amorphous multicomponent oxide with In, Ga and Zn cations in a mole ratio of 3:2:1, In atom (bonded to 5 O; to 6 O without the defect; 2.63 Å from the defect) at an O vacancy (charge +2; the missing O was bonded to 4 In; nearest metals In at 2.3 Å, In at 2.5 Å, In at 2.6 Å, In at 2.9 Å and In at 3.2 Å) by HSE06 on r2SCAN geometries (remark: such values missed their lab check, which had only other elements; a learned potential made the glass) → ¹¹⁵In quadrupole coupling C_Q (eQV_zz/h) 326 MHz
amorphous multicomponent oxide with In, Ga and Zn cations in a mole ratio of 3:1:1, In atom (bonded to 5 O; 3.18 Å from the defect) at an O vacancy with one H 3.9 Å away (charge +1; as H on metal; the missing O was bonded to 1 In and 3 Zn; the metals nearest to the vacant site are Zn at 2.0 Å, Zn at 2.1 Å, Zn at 2.4 Å, In at 2.5 Å and In at 3.0 Å) by r²SCAN (remark: such values missed their lab check, which had only other elements; a learned potential made the glass) → ¹¹⁵In quadrupole coupling C_Q (eQV_zz/h) 258 MHz, asymmetry parameter of the nuclear quadrupole interaction 0.79
amorphous In-Zn oxide (In:Zn = 1:1), In atom (bonded to 6 O at 2.12 to 2.42 Å), defect-free, quenched sample 5 by r²SCAN (remark: such values missed their lab check, which had only other elements; a learned potential made the glass) → ¹¹⁵In quadrupole coupling C_Q (eQV_zz/h) -59 MHz, asymmetry parameter of the nuclear quadrupole interaction 0.86
amorphous multicomponent oxide with In, Ga and Zn cations in a mole ratio of 10:1:1, In atom (bonded to 6 O; 2.89 Å from the defect) at interstitial H (charge -1; as a hydroxyl; nearest metals In at 2.6 Å, In at 2.6 Å, In at 2.8 Å, In at 2.9 Å and Zn at 2.9 Å) by r²SCAN (remark: such values missed their lab check, which had only other elements; a learned potential made the glass; metals trap two of the electrons, and in HSE06 such forms are almost never as stable as charge +1; includes a lasting rearrangement of the glass) → ¹¹⁵In quadrupole coupling C_Q (eQV_zz/h) 308 MHz, asymmetry parameter of the nuclear quadrupole interaction 0.55
amorphous oxide of In and Ga in the atomic ratio 2:1, In atom (bonded to 5 O; 3.45 Å from the defect) at interstitial H (charge -1; as H on metal; nearest metals In at 1.8 Å, In at 2.0 Å, In at 2.1 Å, Ga at 3.2 Å and In at 3.5 Å) by HSE06 on r2SCAN geometries (remark: such values missed their lab check, which had only other elements; a learned potential made the glass; usually not the lowest form at this charge) → ¹¹⁵In quadrupole coupling C_Q (eQV_zz/h) -367 MHz
amorphous In-Zn oxide (In:Zn = 5:1), In atom (neighbours O at 2.07, 2.14, 2.15, 2.15 and 2.19 Å; nearest metal Zn at 3.02 Å; 2.54 Å from the defect) at an O vacancy (charge +2; the missing O was bonded to 2 In and 1 Zn; nearest metals Zn at 2.1 Å, In at 2.5 Å, In at 2.5 Å, Zn at 2.6 Å and In at 3.4 Å) by HSE06 on r2SCAN geometries (remark: such values missed their lab check, which had only other elements; a learned potential made the glass) → ¹¹⁵In quadrupole coupling C_Q (eQV_zz/h) -261 MHz, asymmetry parameter of the nuclear quadrupole interaction 0.56
amorphous oxide of In and Ga in the atomic ratio 1:1, In atom (bonded to 6 O; 3.36 Å from the defect) at interstitial H (charge +1; as a hydroxyl; nearest metals In at 2.6 Å, In at 2.6 Å, In at 3.0 Å, In at 3.4 Å and In at 3.4 Å) by LAK on r2SCAN geometries (remark: such values missed their lab check, which had only other elements; a learned potential made the glass; the sign means little, as η is near 1) → ¹¹⁵In quadrupole coupling C_Q (eQV_zz/h) -140 MHz
amorphous multicomponent oxide with In, Ga and Zn cations in a mole ratio of 2:3:1, In atom (bonded to 6 O at 2.08 to 2.30 Å), sample 5, generated by quenching, no defect introduced by HSE06 on r2SCAN geometries (remark: such values missed their lab check, which had only other elements; a learned potential made the glass; the sign means little, as η is near 1) → ¹¹⁵In quadrupole coupling C_Q (eQV_zz/h) -270 MHz